| crystal | system | method | remark | lg of the uptake rate on TiN(100) relative to that on Si3N4, at 150 °C |
|---|---|---|---|---|
| bare TiN(100) surface relative to an amorphous Si3N4 surface with NH2 and NH densities of 4.3 and 4.3 nm⁻² | initial uptake of bis(cyclopentadienyl)ruthenium after the inhibitor trimethoxy(propyl)silane (100 Pa; a layer with a one-molecule gap in each cell wherever it stays), p_precursor = 10 Pa | transition-state theory on r²SCAN+rVV10 (no better than guessing on published processes) | this method missed its lab check on sticking probabilities; first steps on ideal surfaces, not a film's selectivity; one patch of a glass that a learned potential made; the slab has a lower form; this approach missed its lab check on selectivity | 24.5 |